First-principles data

Formula  Case  Theory  Si-O Wiberg bond order (bond to the leaving group)  Intrinsic atomic orbital charge on the central Si [e]  Intrinsic atomic orbital charge on the leaving O [e]  Si-O Wiberg bond order (forming bond)
first transition state in the aqueous cleavage of the Si-O bond of Si(OSiH3)2F-OSiH3 (a cluster model of SiO2) by NH2OH (by its O)  3 further explicit waters, etchant at 1 mol/L, associative path; at this point: Si-O forms  ωB97M-V/SMD//B3LYP-D4  0.72  1.95  -1.01  0.17